Si2CGe [Pm], neutral Si vacancy (site 8 of 8), 32-atom cell
functional: AM05
average DOS within approximately ±0.4 eV of the Fermi level: 0.153 states/eV per atom

SrMnNiGe2 [I-4m2]
functional: r²SCAN
average DOS within approximately ±0.4 eV of the Fermi level: 0.477 states/eV per atom
near-EF spin polarization: 23.98 %
largest on-site spin moment: 3.632 μ_B

Al6Ga2Ru [P31m, #157], neutral v_Al center (13-fold site), 27-atom host supercell
functional: r²SCAN
average DOS within approximately ±0.4 eV of the Fermi level: 0.292 states/eV per atom

B11 TiAg [P4/nmm], W substituting for Ag, 1 in 16
functional: r²SCAN+SOC
average DOS within approximately ±0.4 eV of the Fermi level: 0.572 states/eV per atom

Co2Al5 [P63/mmc], neutral Co-on-Al antisite (next to 8 Al and 4 Co), 28-atom cell
functional: r²SCAN
average DOS within approximately ±0.4 eV of the Fermi level: 0.392 states/eV per atom
near-EF spin polarization: -15.32 %
net magnetic moment of the simulation cell (spin only): 2.656 μ_B
largest on-site spin moment: 1.655 μ_B

AlAgPdHf [F-43m, #216], Sn_Al center, substituted fraction x = 1/8
functional: PBEsol
average DOS within approximately ±0.4 eV of the Fermi level: 0.369 states/eV per atom

In8Ag4La [C2/m, #12], Pt_Ag center (site 2 of 2), 12.5% Pt substitution
functional: r²SCAN
average DOS within approximately ±0.4 eV of the Fermi level: 0.342 states/eV per atom

SnPd2Se3 [P-3, #147], neutral v_Se center, 36-atom host supercell
functional: HSE06
average DOS within approximately ±0.4 eV of the Fermi level: 0.330 states/eV per atom

InZr3CN [P-3m1, #164], neutral Zr_In center, 36-atom host supercell
functional: r²SCAN
average DOS within approximately ±0.4 eV of the Fermi level: 0.415 states/eV per atom

Mo3TaSe8 [Imm2, #44]
functional: MS-PBEl
average DOS within approximately ±0.4 eV of the Fermi level: 0.308 states/eV per atom

Al3CrLa2 [P6_3/mmc, #194], Mo_Cr center, substituted fraction x = 1/6
functional: PBEsol
average DOS within approximately ±0.4 eV of the Fermi level: 0.717 states/eV per atom
near-EF spin polarization: -14.13 %
net magnetic moment of the simulation cell (spin only): 12.76 μ_B
largest on-site spin moment: 2.975 μ_B

PbMo7Nb4Ti4 [Imma, #74], dopants far apart
functional: r²SCAN+SOC
average DOS within approximately ±0.4 eV of the Fermi level: 0.938 states/eV per atom

BiAg4Sb [F-43m, #216], Si_Bi center, substituted fraction x = 1/4
functional: optB88-vdW
average DOS within approximately ±0.4 eV of the Fermi level: 0.415 states/eV per atom

ordered La4As2.5P0.5 [I-4, #82]
functional: rSCAN
average DOS within approximately ±0.4 eV of the Fermi level: 0.842 states/eV per atom

RhVNb2 [P4_2/mmc, #131], Zr_V center, substituted fraction x = 1/8
functional: PBEsol
average DOS within approximately ±0.4 eV of the Fermi level: 0.974 states/eV per atom

alpha-VSr2O4 [I4/mmm, #139], K_V center, substituted fraction x = 1/5
functional: r²SCAN
average DOS within approximately ±0.4 eV of the Fermi level: 0.120 states/eV per atom
near-EF spin polarization: 55.67 %
net magnetic moment of the simulation cell (spin only): 1 μ_B
largest on-site spin moment: 0.408 μ_B

Hf3S2Se3Te [Cm, #8], neutral Te_Se center (site 1 of 3), 27-atom host supercell
functional: rVV10
average DOS within approximately ±0.4 eV of the Fermi level: 0.154 states/eV per atom

hexagonal pentatitanium trisilicide, Al_Si center, substituted fraction x = 1/18
functional: LDA
average DOS within approximately ±0.4 eV of the Fermi level: 0.726 states/eV per atom

Zr3CN [R3m, #160], Hf_Zr center (next to 3 N), substituted fraction x = 1/21
functional: r²SCAN
average DOS within approximately ±0.4 eV of the Fermi level: 0.504 states/eV per atom

NbNiTe5 [P21/m]
functional: optPBE-vdW
average DOS within approximately ±0.4 eV of the Fermi level: 0.362 states/eV per atom

Pd3Co2Si10 [Immm, #71]
functional: PBEsol
average DOS within approximately ±0.4 eV of the Fermi level: 0.213 states/eV per atom

Al4RhRu3 [I4/mmm, #139], neutral Al_Ru center (site 1 of 2), 40-atom host supercell
functional: r²SCAN+SOC
average DOS within approximately ±0.4 eV of the Fermi level: 0.477 states/eV per atom

Rh5Ge7 [I4mm]
functional: HSE03
average DOS within approximately ±0.4 eV of the Fermi level: 0.349 states/eV per atom

WAs2 [C2/m], Ru substituting for W, 1 in 12
functional: r²SCAN+SOC
average DOS within approximately ±0.4 eV of the Fermi level: 0.362 states/eV per atom

T1-pentamolybdenum trisilicide
functional: r²SCAN
average DOS within approximately ±0.4 eV of the Fermi level: 0.611 states/eV per atom

MgRh4Al3 [P4/mmm], neutral He interstitial, 32-atom cell
functional: r²SCAN
average DOS within approximately ±0.4 eV of the Fermi level: 0.188 states/eV per atom

RuMo3N4 [P-6m2, #187], Nb_Mo center (site 1 of 4), 16.7% Nb substitution
functional: r²SCAN
remark: doubtful: a reported test of magnetic order or of stability may not show what is said of it
average DOS within approximately ±0.4 eV of the Fermi level: 0.496 states/eV per atom

MoZr2HfC4 [R3m, #160]
functional: optB86b-vdW
average DOS within approximately ±0.4 eV of the Fermi level: 0.266 states/eV per atom

linzhiite (iron disilicide), Re_Si center, substituted fraction x = 1/16
functional: AM05
average DOS within approximately ±0.4 eV of the Fermi level: 0.498 states/eV per atom

SnAlMg4 [P4/mmm, #123], Hg_Al center, substituted fraction x = 1/4
functional: LAK
average DOS within approximately ±0.4 eV of the Fermi level: 0.307 states/eV per atom

ScNbAs [P4/nmm]
functional: r²SCAN
average DOS within approximately ±0.4 eV of the Fermi level: 0.598 states/eV per atom

Al2CuNb [P4/mmm, #123], Pd_Cu center, substituted fraction x = 1/8
functional: LDA
average DOS within approximately ±0.4 eV of the Fermi level: 0.322 states/eV per atom